Li2PtS3 in C2/m / r2SCAN+rVV10 / Bader charge of S -0.79 e